Simulation summary

monoclinic PtPdNi2Ge4 [No. 6], -3% uniaxial strain along [001], other dimensions held; vdW-DF-C09; computed band gap: 0.00 eV
orthorhombic HfZrTi2O8 [No. 21], -0.75% biaxial strain in the (001) plane; B3LYP; computed smallest direct gap: 4.017 eV